Calculated properties

MACE-MPA-0 (machine-learned potential) run on OsKCsO4 (space group I-4) finished: Hill-averaged shear modulus GH = 3.32 GPa, isotropic Young's modulus in the Voigt–Reuss–Hill (VRH) scheme = 9.39 GPa, elastic modulus C11 = 33.70 GPa, elastic modulus C12 = 15.07 GPa, elastic modulus C13 = 12.40 GPa, elastic modulus C33 = 22.26 GPa